At the PW91 level, the barium strontium hafnium oxide BaSrHf2O6 [Fm-3m, no. 225] (remark: doubtful: the cell's symmetry or starting geometry may have kept it from a lower structure) shows an orientationally averaged effective hole mass (harmonic average) of 1.245 m_0. At the SevenNet-l3i5 (machine-learned potential) level, intermetallic HoPtBi [F-43m, no. 216] shows a mean atomic volume of 25.4 Å^3/atom. According to r²SCAN, 2H-tungsten diselenide has a calculated smallest direct gap of 1.642 eV. Measurements on WSe2 (P63/mmc) find a smallest direct gap of 1.71 eV (2H, 77 K, A exciton transition energy, exciton binding not added). According to PBE+U, Co2O9S2 [Fdd2, no. 43] has a magnetic moment of 0.00 Bohr magnetons per atom. At the GGA-PBE level, rutile hafnium oxide (remark: doubtful: it includes the strain energy of another functional's geometry) shows a formation energy of -3.49 eV per atom. When HfO2 (monoclinic, P21/c) is measured, the formation enthalpy is -1144.7 kJ/mol (298 K). At the GGA-PBEsol level, Ge2ZrNbO6 [Pmm2] shows a lattice parameter a of 3.966 Å, a b lattice parameter of 7.975 Å, a c-axis length of 4.248 Å, a density of 5.259 g/cm3 and a ⟨d_NN⟩ of 1.987 Å. At the GGA-PBE level, In3Ga3P5As [P3m1] (+1.5% shear strain between [1-100] and [0001]) shows a ⟨d_NN⟩ of 2.460 Å, a distance from indium to the closest atom in its first coordination shell of 2.530 Å and a first-shell In bond distance (max.) of 2.648 Å. According to GGA-PBEsol, MgCu2O3 [Pmmn] (+3% biaxial strain in the (001) plane) has a first-shell O bond distance (max.) of 2.133 Å and a strain perpendicular to the (001) plane of -2.481 %. According to PET-OMat-S (machine-learned potential), intermetallic AlAg3 [Pm-3m, no. 221] (remark: without LO-TO splitting) has a highest Γ-point phonon frequency of 185 1/cm. According to GGA-PBE, the scandium niobium zirconium hydride ScNbZr2H6 [Amm2, no. 38] (at a pressure of 1.5 GPa) has a calculated electronic band gap of 0.00 eV. According to GGA-PBE, the barium calcium lead oxide BaCaPb2O6 [P4/mmm, no. 123] (remark: doubtful: it includes the strain energy of another functional's geometry) has a formation energy of -1.54 eV per atom. At the rev-vdW-DF2 level, a sheet of Cd2SeS shows a valence band maximum below the vacuum level of 5.19 eV. According to GLLB-SC, Zn2SO [Cm] (+1.5% shear strain between [001] and [100]) has a calculated smallest direct gap of 2.702 eV. At the AM05 level, tin carbide [P6_3mc, no. 186] shows a calculated smallest direct gap of 1.017 eV. According to GGA-PBE, BaHfO6SrZr [Pmmm, no. 47] has a mean atomic volume of 14.7 Å^3/atom. According to DFT-LDA, Al2AsP [P3m1, no. 156] (under biaxial strain of -2% in the (0001) plane) has a lowest optical-branch frequency at the BZ center (negative for an imaginary mode) of 47.69 1/cm, an average electronic part of the relative permittivity of 8.811 and a mean long-wavelength refractive index of 2.968. According to GGA-PBEsol, ellisite (AsS3Tl3) [R3m, no. 160] has a formation energy of -0.29 eV per atom. According to GGA-PBE, CNTaZr [R3m, no. 160] has a density of electronic states g(E) within roughly 0.2 eV on either side of the Fermi level of 0.291 states/eV per atom and a ⟨v_F⟩ of 7.812 10⁵ m/s. According to r2SCAN0, LiSScTe [Pmm2, no. 25] (-3% biaxial strain parallel to (001), zero out-of-plane strain) (remark: doubtful: the step to a band edge, which was taken from another method's bands, may not hold here) has a calculated smallest direct gap of 1.584 eV. According to r2SCAN+D4, the potassium barium silicide K2BaSi4 [Ima2, no. 46] has a mean atomic volume of 30.2 Å^3/atom. According to GGA-PBEsol, a sheet of Mn2VSbS5 has a magnetic moment of 1.23 Bohr magnetons per atom. At the GGA-PBEsol level, ScInSi2O7 [C2] (at 12 GPa) shows a calculated smallest direct gap of 3.912 eV. According to rev-vdW-DF2, Ge5S4Se6 [P-3m1, no. 164] has a density of electronic states g(E) within roughly 0.4 eV on either side of the Fermi level of 0.255 states/eV per atom. According to GGA-PBE, O6PbSnSrTi [Pmm2, no. 25] (remark: doubtful: it includes the strain energy of another functional's geometry) has a formation energy of -2.15 eV per atom. At the r²SCAN level, Sn2GeSi [P-4m2] (remark: without LO-TO splitting) shows a highest Γ-point phonon frequency of 341 1/cm. According to r²SCAN, SnGeO2 [Cm] has an electron band mass of 0.43 m_0. According to GGA-PBE, TlNaNiF4 [I4mm] has a largest single-site spin moment (m_max) of 1.708 μ_B. According to GGA-PBE, GaZn [P-6m2] (remark: doubtful: it relaxed to a cell whose proportions differ from the given one's by over 8%) has a mean atomic volume of 17.3 Å^3/atom. At the GGA-PBE level, L12 FeCu3 [Pm-3m] (remark: not the ground state) shows a mean atomic volume of 12.2 Å^3/atom. According to GGA-PBEsol, Al5As6Ga2InSb2 [Pm, no. 6] has an orientationally averaged effective hole mass (harmonic average) of 0.289 m_0. According to MACE-MPA-0 (machine-learned potential), lithium indium oxide [P6_3/mmc, no. 194] (remark: without LO-TO splitting) has a highest Γ-point phonon frequency of 835 1/cm. According to GGA-PBEsol, intermetallic NiCu2Ti [F-43m, no. 216] has a mean atomic volume of 12.1 Å^3/atom.